Simulation summary

compound	space group	observed	method	remark	result
hexagonal VCrRh6	P-6m2, hexagonal	-	r2SCAN meta-GGA	-	ρλ product along the least favorable axis 12.1 ×10⁻¹⁶ Ω m²
monoclinic RbSb	P21/c, monoclinic	-	r2SCAN+rVV10	-	rubidium 4p occupation number per atom 6.0; Rb 4p-band center vs. VBM (occupied states) -12.09 eV; antimony 5s occupation number per atom 1.7; Sb 5s-band center vs. VBM (occupied states) -8.62 eV; antimony 5p occupation number per atom 3.9; Sb 5p-band center vs. VBM (occupied states) -1.77 eV
monoclinic K5Zr2F13	C2/m, monoclinic	-	r2SCAN shifted to the HSE06 gap	-	long-wavelength refractive index 1.43; high-frequency dielectric constant ε∞ 2.05; refractive index at a wavelength of 589 nm 1.44; birefringence Δn at long wavelengths 0.012; birefringence value (Δn) at λ = 589 nm 0.012; Abbe number 90
monoclinic AgCd2InS4	Cm, monoclinic	-	r2SCAN + spin-orbit coupling	-	spin-splitting energy ΔE (VB) 0.00 meV; k-linear spin-splitting coefficient of the valence band 0.24 eV Å; magnitude of the conduction-band spin splitting 0.00 meV; spin-splitting coefficient αCB 0.05 eV Å
hexagonal MgAl5	P-6m2, hexagonal	-	r2SCAN meta-GGA	-	aluminum 3p occupation number per atom 2.1; aluminum 3p band centre (filled states only, Fermi level at zero) -4.29 eV
Rb5Pu2F12	C2/m	-	r2SCAN meta-GGA	-	theoretical Eg 0.00 eV
monoclinic WNi2Pt6	C2/m, monoclinic	-	r2SCAN meta-GGA	-	imaginary dielectric function ε2 (interband only) at 3 eV 17; imaginary dielectric function ε2 (interband only) at 5 eV 7.1
orthorhombic LaCo5P3	Cmcm, orthorhombic	-	r2SCAN meta-GGA	-	C44 54.6 GPa; C55 103 GPa; C66 105 GPa
LaAt3	Cmcm	-	r2SCAN+rVV10 shifted to the HSE06 gap	-	long-wavelength refractive index 2.46; high-frequency dielectric constant ε∞ 6.06; refractive index at a wavelength of 589 nm 2.66; birefringence Δn at long wavelengths 0.129; birefringence value (Δn) at λ = 589 nm 0.196; direct optical absorption onset E_onset at 1 μm⁻¹ 2.75 eV
tetragonal Ba2PtZn3Sn4	P-4m2, tetragonal	-	r2SCAN meta-GGA	-	tin 5s occupation number per atom 1.7; tin 5s band centre (filled states only, Fermi level at zero) -7.33 eV; tin 5p occupation number per atom 3.5; tin 5p band centre (filled states only, Fermi level at zero) -2.63 eV
monoclinic Pb3TiO5	P21, monoclinic	-	r2SCAN shifted to the HSE06 gap	-	direct optical absorption onset E_onset at 1 μm⁻¹ 3.88 eV; theoretical offset of the absorption onset above the band gap 0.32 eV; direct optical absorption onset E_onset at 10 μm⁻¹ 4.12 eV; direct absorption coefficient at 589 nm 0.00 per μm; ideal solar conversion efficiency of a 0.5 micron thick PV cell without phonon-assisted absorption 0.1 %
monoclinic LiSnF5	C2/c, monoclinic	-	r2SCAN meta-GGA	-	mean Bader charge on lithium atoms 0.92 e; mean Bader charge on tin atoms 2.87 e; mean Bader charge on fluorine atoms -0.76 e
SrCuScSe3	Pnma	-	r2SCAN meta-GGA	-	me*[010] 0.39 m₀; a-axis electron effective mass 1.2 m₀; c-axis electron effective mass 4.3 m₀
hexagonal Zr4AuC2Sb	P-6m2, hexagonal	-	r2SCAN meta-GGA	metallic, and in good metals electrons carry most of the heat	bulk/shear modulus ratio 2.96; longitudinal sound velocity 5.04 km/s; sound velocity vT (shear mode) 2.43 km/s; mean sound velocity vm 2.74 km/s; Debye temperature TD 314 K; minimum phonon thermal conductivity 0.82 W/mK
orthorhombic TiO(SeO4)	Pnma, orthorhombic	-	r2SCAN meta-GGA	-	electron effective mass for density of states calculations 5.6 m₀; NC (300 K) 3.3e+20 per cm³; energy separation to the next conduction band 0.00 eV; effective mass of a hole (m*h) 2.0 m₀; hole density-of-states effective mass 6.4 m₀; valence-band effective DOS at 300 K 4.1e+20 per cm³
triclinic C20H14I2N4O2	P-1, triclinic	-	r2SCAN meta-GGA	-	non-SOC r2SCAN band gap 2.38 eV
orthorhombic MgTe2	Pnnm, orthorhombic	-	r2SCAN+rVV10	-	hole effective mass along c 0.26 m₀; a-axis hole mass mh,a 0.71 m₀; hole effective mass along b 2.5 m₀
Ba3Ni4As4	Pmmm	-	r2SCAN meta-GGA	-	net magnetization 0.00 μB per atom
tetragonal Ti2TaZn	P4/mmm, tetragonal	-	r2SCAN meta-GGA	-	E_f -0.10 eV/atom
monoclinic Ge2SiS4	P21/c, monoclinic	-	r2SCAN+rVV10	-	C11 29.6 GPa; C12 9.5 GPa; C13 11.1 GPa; C22 23.7 GPa; C23 12.0 GPa; C33 47.4 GPa
monoclinic Ra2VCl6	P21/c, monoclinic	-	r2SCAN+U+rVV10	-	mean local plus induced spin moment per V atom 3 μ_B
AuSc6Se5	C2/m	-	r2SCAN meta-GGA	-	shear modulus of elasticity 48.9 GPa; E 122 GPa; transverse contraction ratio 0.24; volumetric mass density 5.75 g/cm^3; bulk modulus −V(∂P/∂V) 78.9 GPa; universal elastic anisotropy (AU) 0.66
orthorhombic TiCoGe	Pnma, orthorhombic	-	r2SCAN meta-GGA	-	minimum cobalt–germanium bond distance d_min 2.34 Å; minimum titanium–cobalt bond distance d_min 2.63 Å
rhombohedral BeTe	R-3m, rhombohedral	BeTe (F-43m): refractive index = 2.65 (at 589 nm)	r2SCAN shifted to the HSE06 gap + spin-orbit coupling	-	refractive index at 589 nm (E ⊥ c) 2.75; index of refraction along c at a wavelength of 589 nm 2.68